Calculated properties

With MACE-MPA-0 (machine-learned potential), we obtain for the point defect Sn_Al in AlCuPt2 (I4/mmm) (1 out of 8) a substitution energy of 1.5 eV.

With PET-MAD-S 1.6+D3(BJ) (machine-learned potential), we obtain for Cs4Ga2H8ClF (I4/mmm) a volume of 24 Å³ per atom.